dehydrated a-SiO₂ surface carrying free OH groups (1.4 per nm²) alongside strained, exposed Si atoms, O atom (bonded to H and C, and to Si of the surface) of intact adsorbed MeOH, areal coverage of 0.69 per square nanometer | PBEsol ΔSCF on r2SCAN+rVV10 geometries (remark: its lab check passed, but had no case like this; one small patch, and a learned potential made the glass; the surface is metastable, as it has a lower form) | O 1s core ionization energy (relative to the vacuum level of the surface with no adsorbate, calibrated using one experimental peak) 541.50 eV | O 1s binding energy shift relative to the substrate peak 3.32 eV